Calculated properties

## Si8C7Ge (Pmm2, orthorhombic), N-for-C substitution (NC) (site 2 of 5), 1-in-14 replacement
r2SCAN results
cell parameter a: 3.132 Å
cell length b: 6.397 Å
c: 9.021 Å
average distance from the dopant site to its 4 nearest neighbors: 1.936 Å
volume change per atom: -0.623 %

## anti-ThCr2Si2-type La2BiO2, Ce-for-La substitution (CeLa), doped with 25% cerium
PBEsol results
cell parameter a: 4.024 Å
c: 13.52 Å
average distance from the dopant site to its 4 nearest neighbors: 2.264 Å
volume change per atom: -4.298 %

## TiTa6W (Pm-3, cubic), Mn-for-Ti substitution (MnTi), 1-in-4 replacement
r2SCAN results
cell parameter a: 5.219 Å
average distance from the dopant site to its 12 nearest neighbors: 2.898 Å
volume change per atom: -0.721 %

## AuCu3Al2 (C2/c, monoclinic), Pt-for-Au substitution (PtAu), 1-in-8 replacement
r2SCAN results
cell parameter a: 5.267 Å
cell length b: 5.267 Å
c: 11.86 Å
average distance from the dopant site to its 12 nearest neighbors: 2.654 Å
volume change per atom: -0.336 %